Computed values

| Compound | Case | Theory | Nα − Nβ at R = 3 Å |
|---|---|---|---|
| isolated system of one neutral argon atom and one neutral bromine atom | lowest-energy state found, separate α and β spatial orbitals | scalar-relativistic r²SCAN | 1 |